Within RPBE, InMgAgSe$_3$(010) (space group #8) (remark: relaxed again to a volume 9% larger than its try's) is found to have a H adsorption energy (RPBE) of 1.15 eV.
Cu3Au-type Ir$_3$Ti(111) (slab: large) was studied in RPBE, where its H adsorption energy (RPBE) equals -0.625 eV.
Within RPBE, Ta$_2$ZrC$_2$(01$\bar{1}$5) (space group #166) is found to have a H adsorption energy (RPBE) of -1.23 eV.
The (0001) surface of Zr5Al2C3 (space group R-3m) was studied in RPBE, where its H adsorption energy (RPBE) equals -1.29 eV.
Within RPBE, Pt$_3$Te$_2$(10$\bar{1}$1) (space group #155) is found to have a H adsorption energy (RPBE) of -0.03 eV, a S adsorption energy (RPBE) of 0.241 eV and a RPBE adsorption energy difference E$_{ads}$(H) − E$_{ads}$(S) of -0.27 eV.
W$_3$Ta$_5$(001) (space group #123) (slab: large) was studied in RPBE, where its H adsorption energy (RPBE) equals -0.74 eV, its N adsorption energy (RPBE) equals -2.58 eV and its RPBE adsorption energy difference E$_{ads}$(H) − E$_{ads}$(N) equals 1.847 eV.
ZnZr$_4$O$_2$(130) (space group #63) was studied in RPBE, where its H adsorption energy (RPBE) equals -1.18 eV.
Ga$_3$OsBa(100) (space group #221) (slab: large) was studied in RPBE, where its H adsorption energy (RPBE) equals -0.53 eV.
The (110) surface of Ti5Se4 (space group I4/m) was studied in RPBE, where its H adsorption energy (RPBE) equals 0.04 eV.
Within RPBE, PbAu$_2$P$_2$(110) (space group #63) is found to have a H adsorption energy (RPBE) of -0.23 eV, a N adsorption energy (RPBE) of 0.81 eV and a RPBE adsorption energy difference E$_{ads}$(H) − E$_{ads}$(N) of -1.043 eV.
MoTaN(001) (space group #129) (slab: large) was studied in RPBE, where its H adsorption energy (RPBE) equals -0.28 eV.
Pt$_3$CaP(201) (space group #129) was studied in RPBE, where its H adsorption energy (RPBE) equals -0.47 eV, its S adsorption energy (RPBE) equals -1.714 eV and its RPBE adsorption energy difference E$_{ads}$(H) − E$_{ads}$(S) equals 1.24 eV.